First-principles data

crystal, system, functional, remark, fraction of the CBM state localized on layer 5 from the bottom [%], fraction of the CBM state localized on layer 6 from the bottom [%]
"6-layer WS2 slab with layer registry AbA BcB CaC AbA BcB AbA, anions in capitals", "stacking listed bottom to top, anions in uppercase", rev-vdW-DF2 with spin-orbit coupling, not checked against measurements, 2, 0.00